Computed values

GaTiSe3 (P21/m) | hybrid DFT (HSE06) | calculated minimum direct energy gap 0.89 eV
In5Bi3 (I4/mcm) | r2SCAN+rVV10 | minimum In–Bi interatomic distance 3.18 angstrom
Pd$_{5}$RhZn$_{6}$ (#65) | DFT (r2SCAN) | L* (CIELAB colour) 78 | a* (CIELAB colour) 2 | b* coordinate in CIELAB colour space 4 | C* 4
ZnPu2F8 (C2/m) | hybrid DFT (HSE06) | calculated minimum direct energy gap 3.78 eV
Ta2Co3Si (P63/mmc) | DFT (r2SCAN) | PDOS(E$_{F}$) of tantalum 5d orbitals per eV per atom of Ta 1.05 | PDOS(E$_{F}$) of cobalt 3d orbitals per eV per atom of Co 0.91 | PDOS(E$_{F}$) of silicon 3p orbitals per eV per atom of Si 0.16
As$_{3}$GaLa$_{2}$Ni$_{4}$ (#115) | DFT (r2SCAN) | ΔE$_{f}$ -0.88 eV/atom
Nd$_{3}$O$_{6}$Sc (#148) | DFT (r2SCAN) (remark: 4f levels left out) | energy above the convex hull 19 meV atom⁻¹ | density ρ 6.06 g/cc
CuIr$_{2}$O$_{6}$ (#150) | r2SCAN+U | μ_0M_s 0.30 T | spin polarization P at the Fermi energy 27 %
Ce$_{2}$Rb$_{2}$Se$_{6}$U (#12) | r2SCAN+rVV10 shifted to the HSE06 gap | refractive index at 589 nm normal to the ab plane 2.00 | index of refraction for b-polarized light (589 nm) 2.21 | a-axis refractive index at 589 nm 2.23
Ba3YHf2O9 (P-3m1) | DFT (r2SCAN) | ΔE$_{f}$ -3.42 eV/atom
AgCuSe$_{4}$Sn$_{2}$ (#42) | r2SCAN+rVV10 | bare plasma frequency ω$_{pl}$ 2.97 eV | v$_{F}$,rms 6.71 ×10⁵ m/s | product of electrical resistivity ρ and carrier mean free path λ 43.8 ×10⁻¹⁶ Ω m² | lowest Drude plasma frequency 1.28 eV | maximum plasma energy ħω_p 4.74 eV | resistivity × MFP along the best axis 20.6 ×10⁻¹⁶ Ω m²
Bi$_{12}$NiO$_{20}$ (#5) | r2SCAN+U | per-atom electron population of the occupied Bi(6s) states 1.7 | occupied Bi 6s band center relative to the valence band maximum -8.34 eV | per-atom electron population of the occupied Bi(6p) states 1.4 | occupied Bi 6p band center relative to the valence band maximum -3.55 eV | per-atom electron population of the occupied Ni(3d) states 7.9 | occupied Ni 3d band center relative to the valence band maximum -4.37 eV